GeV2O4F2 [Pnma] by r2SCAN+U → largest spin moment within a sphere 1.50 μB, best other order less best altermagnet -4.0 meV per magnetic atom
ZrMn2GeC [Cmcm] by r2SCAN → largest spin moment within a sphere 2.38 μB, best other order less best altermagnet -170 meV per magnetic atom
LaCoGa2 [Cmmm] by r2SCAN → largest spin moment within a sphere 1.39 μB
C6H8MnN2O4S [Cmcm] by r2SCAN+rVV10 → largest spin moment within a sphere 4.15 μB
Ba3FeSbO7 [I4mm] by r2SCAN+U → largest spin moment within a sphere 3.84 μB
Y2MgMnC [P4/mmm] by r2SCAN → largest spin moment within a sphere 2.95 μB
NiV2S5 [Cmcm] by r2SCAN+rVV10 → largest spin moment within a sphere 0.21 μB, best other order less best altermagnet -0.2 meV per magnetic atom
HfCrAl4 [Pmma] by r2SCAN → largest spin moment within a sphere 1.90 μB
VRuSi [Ima2] by r2SCAN → largest spin moment within a sphere 1.59 μB, best other order less best altermagnet -60 meV per magnetic atom
ZrNbZn4 [F-43m] by r2SCAN → largest spin moment within a sphere 0.88 μB
MgZnPdF6 [P-31c] by r2SCAN → largest spin moment within a sphere 1.46 μB, mean spin splitting in the top 1 eV of filled states 0.005 eV, mean spin splitting in the bottom 1 eV of empty states 0.004 eV, best other order less best altermagnet 2.0 meV per magnetic atom
Hf2TiS4 [C2/m] by r2SCAN → largest spin moment within a sphere 0.97 μB
kieserite-type NiSeO4·H2O by r2SCAN+U → largest spin moment within a sphere 1.72 μB, best other order less best altermagnet -3.2 meV per magnetic atom
MnRhIr4 [C2/m] by r2SCAN → largest spin moment within a sphere 3.52 μB
Y2Mn3Ge5 [Ibam] by r2SCAN → largest spin moment within a sphere 3.35 μB, best other order less best altermagnet -35 meV per magnetic atom
V3Mo3Fe [P21/m] by r2SCAN → largest spin moment within a sphere 2.32 μB
Co2TiIn [Fm-3m] by r2SCAN → largest spin moment within a sphere 1.38 μB
Ba2Cu2VF12 [P-1] by r2SCAN+U → largest spin moment within a sphere 0.79 μB
CuGaF5 [Immm] by r2SCAN+U → largest spin moment within a sphere 0.81 μB
KCrUO6 [P21/c] by r2SCAN+U → largest spin moment within a sphere 0.80 μB, mean spin splitting in the top 1 eV of filled states 0.011 eV, mean spin splitting in the bottom 1 eV of empty states 0.008 eV, best other order less best altermagnet 0.0 meV per magnetic atom
Y12Co5Ag [Immm] by r2SCAN → largest spin moment within a sphere 1.51 μB
Cs2Co3S4 [Ibam] by r2SCAN → largest spin moment within a sphere 2.26 μB, best other order less best altermagnet -70 meV per magnetic atom
Y2CoSb [P21/m] by r2SCAN → largest spin moment within a sphere 1.61 μB
CrRu3 [Imm2] by r2SCAN → largest spin moment within a sphere 2.42 μB
MgFeAlO4 [P4122] by r2SCAN+U → largest spin moment within a sphere 3.84 μB, mean spin splitting in the top 1 eV of filled states 0.014 eV, mean spin splitting in the bottom 1 eV of empty states 0.003 eV, best other order less best altermagnet -0.1 meV per magnetic atom
MnPO4 [C2/c] by r2SCAN+U → largest spin moment within a sphere 3.24 μB, best other order less best altermagnet -0.8 meV per magnetic atom
HfTi3Sb2 [Pmc21] by r2SCAN → largest spin moment within a sphere 0.47 μB
Y3FeAlS7 [P63] by r2SCAN → largest spin moment within a sphere 3.32 μB, mean spin splitting in the top 1 eV of filled states 0.018 eV, mean spin splitting in the bottom 1 eV of empty states 0.009 eV, best other order less best altermagnet 0.0 meV per magnetic atom
NbI3 [C2/m] by r2SCAN+rVV10 → largest spin moment within a sphere 1.14 μB
WCo2Rh [Amm2] by r2SCAN → largest spin moment within a sphere 1.47 μB
SrMnZr2N4 [Cmcm] by r2SCAN → largest spin moment within a sphere 3.04 μB
AlW3O8 [P-1] by r2SCAN+U → largest spin moment within a sphere 0.77 μB